Calculated properties

Task: estimate the r2SCAN, averaged at 300 K, over all directions result for InGa3O6 (Cm).
Answer: mean hole mass 4.08 mₑ

Task: estimate the revTPSS result for Ba2ZnGa (P21/m).
Answer: energy of formation -0.25 eV/atom

Task: estimate the DFT-r2SCAN result for the FeTaSi (101) surface (Pnma).
Answer: adsorption energy of H by r2SCAN -1.08 eV, adsorption energy of OH by r2SCAN -2.041 eV and adsorption energy of H less that of OH by r2SCAN 0.96 eV

Q: What does DFT-r2SCAN give for interstitial C in B2 MnNi (Pm-3m)?
A: The binding energy of one added C atom is -1.50 eV, the volume that one added C atom takes up is 6.2 Å³ and the change of the cell's net moment with one C atom added is -3.38 μB.

Task: estimate the G0W0 with spin-orbit coupling result for ScSeS (P-1).
Answer: calculated band gap 2.15 eV

Q: What does r2SCAN+rVV10 give for AlW2Si3 (P4mm)?
A: The volume is 13.8 Å³/atom.

Q: What does r2SCANh give for Mo11CoSi24 (P1)?
A: The net moment is 0.00 μB/atom.

Q: What does DFT-r2SCAN give for Al8Cu4Ca (I4/mmm)?
A: The bulk modulus is 105 GPa.